{"compound": "Mg₃TeSe₂", "space_group": "C2/c, no. 15", "method": "r²SCAN", "net spin moment [μB/atom]": 0.00}